DFT results

We ran RPBE-D3//r2SCAN+rVV10 on N2H4/hexagonal La2O3(0001) (clean) (coverage 0.83 per nm², intact) and found that its adsorption energy, defined as E(adsorbate/surface) − E(surface) − E(free adsorbate) is -0.74 eV.

When H2O adsorbed on the (10-15) surface of ruthenium precovered with 0.6 p-cymene per nm² (1.69 nm² cell, cymene: p-cymene) is calculated with optB88-vdW//rev-vdW-DF2 (remark: the same calculation in rev-vdW-DF2 missed its lab check on clean surfaces; the search may have missed a lower arrangement of the layer), the energy of adsorption (negative = exothermic) is -0.83 eV.

We ran r2SCAN+rVV10//rev-vdW-DF2 on SiH4/Mo(110) with 1.7 acac nm⁻² preadsorbed (1.75 nm² cell, acac: acetylacetonate) (remark: the same calculation in rev-vdW-DF2 missed its lab check on clean surfaces; the layer rearranges into a higher form than its reference, and a lower one may exist; an adsorbed state may be short-lived; it may split as it lands; the search may have missed a lower arrangement of the layer) and found that its energy of adsorption (negative = exothermic) is -2.66 eV.

We ran rev-vdW-DF2 on AlH3(N(CH3)3) adsorbed on Al/Ni-terminated NiAl(110) precovered with 3.7 (Cp) per nm² (1.64 nm² cell) (remark: this method missed its lab check on clean surfaces; the layer rearranges into a higher form than its reference, and a lower one may exist) and found that its energy of adsorption (negative = exothermic) is -1.08 eV.

When CO adsorbed on Ir(211) with an O precoverage of 9.1 nm⁻² (1.09 nm² cell) is calculated with rev-vdW-DF2 (remark: this method missed its lab check on clean surfaces; the layer has a lower arrangement that the search missed; the search may have missed a lower arrangement of the layer), the energy of adsorption (negative = exothermic) is -1.87 eV and the ΔΔE_ads vs. clean surface (positive = weaker binding) is 0.59 eV.